Computed values

Q: What does HSE06 give for rhombohedral F6 Li2 Si1 (space group R3)?
A: The volume is 10.3 Å³ per atom.